When a Zr atom occupying a Ca lattice site (Zr_Ca) in K2NiF4-type dicalcium silicate (sublattice concentration 1/10) is calculated with HSE06, the lattice constant a is 3.543 Å, the lattice constant c is 11.75 Å, the mean distance from the doped site to its 9 nearest neighbours is 2.490 Å and the change in volume per atom is -0.306 %.
When ScNi2B (P3212) is calculated with r²SCAN, the lattice constant a is 4.850 Å and the lattice constant c is 7.089 Å.
When Au5AgGa2 (I4/mcm) is calculated with r²SCAN, the lattice constant a is 7.076 Å and the lattice constant c is 11.02 Å.
We ran GGA-PBEsol on a (001) film of Mg4PdBi (about 10 Å thick (on the ordered crystal's own axes)) and found that its lattice constant a is 7.486 Å, its lattice constant b is 7.486 Å, its mean distance to the nearest neighbour is 2.689 Å and its height between the outermost atoms is 9.229 Å.
When Sc2IrCo (P4/mmm) is calculated with r²SCAN, the lattice constant a is 4.519 Å and the lattice constant c is 3.166 Å.
We ran r²SCAN on BaPtP2 (P2/m) and found that its lattice constant a is 4.584 Å, its lattice constant b is 3.918 Å and its lattice constant c is 5.281 Å.
When Cr substituting for V in VPd2Cu (Fmmm) (1 in 8) is calculated with r²SCAN, the lattice constant a is 5.452 Å, the lattice constant b is 5.461 Å, the lattice constant c is 7.415 Å, the mean distance from the doped site to its 12 nearest neighbours is 2.706 Å and the change in volume per atom is 0.179 %.
We ran HSE06 on a Si atom occupying a C lattice site (Si_C) in CsPbCO3F (P-6m2) (sublattice concentration 1/6) and found that its lattice constant a is 5.526 Å and its lattice constant c is 4.978 Å.
We ran GGA-PBEsol on Na2US3 (C2/m) and found that its lattice constant a is 6.854 Å, its lattice constant b is 11.86 Å, its lattice constant c is 6.947 Å, its density is 4.736 g/cm³, its mean distance to the nearest neighbour is 2.724 Å and its β of the conventional cell is 109.3 °.
We ran r²SCAN on a Sr atom occupying a Ta lattice site (Sr_Ta) in hexagonal ditantalum nitride (P-31m) (sublattice concentration 1/18) and found that its lattice constant a is 5.339 Å, its lattice constant c is 4.971 Å, its mean distance from the doped site to its 3 nearest neighbours is 2.358 Å and its change in volume per atom is 2.781 %.
We ran r²SCAN on MgTiPt6 (P4/mmm) and found that its lattice constant a is 3.926 Å and its lattice constant c is 7.818 Å.
When Ir substituting for Ru in MoRu4Al3 (I4/mmm) (1 in 16) is calculated with r²SCAN, the lattice constant a is 4.260 Å, the lattice constant c is 12.04 Å, the mean distance from the doped site to its 8 nearest neighbours is 2.627 Å and the change in volume per atom is 0.103 %.
When a Zn atom occupying a Ni lattice site (Zn_Ni) (next to 11 Ni and 1 Si) in Ni8Si (I4/mmm) (sublattice concentration 1/24) is calculated with GGA-PBEsol, the lattice constant a is 7.356 Å, the lattice constant c is 3.468 Å, the mean distance from the doped site to its 12 nearest neighbours is 2.472 Å and the change in volume per atom is 0.785 %.
We ran HSE06 on Au substituting for Al in monoclinic AlNbO4 (C2/m) (1 in 6) and found that its lattice constant a is 12.47 Å, its lattice constant b is 3.763 Å, its lattice constant c is 6.516 Å, its mean distance from the doped site to its 6 nearest neighbours is 2.133 Å and its change in volume per atom is 3.557 %.
When cadmium telluride (C2) is calculated with GGA-PBEsol, the lattice constant a is 15.65 Å, the lattice constant b is 9.039 Å and the lattice constant c is 10.28 Å.
We ran GGA-PBEsol on Mn substituting for Ti in Sr2Ti2As2OF2 (I4/mmm) (12.5% Mn) and found that its lattice constant a is 3.992 Å, its lattice constant c is 19.33 Å, its mean distance from the doped site to its 2 nearest neighbours is 1.953 Å and its change in volume per atom is -0.642 %.